crystal  space group  functional  calculated minimum direct energy gap [eV]  calculated Eg (with SOC) [eV]
Ga₄Sb₂O₉  #55  HSE06  4.12  4.04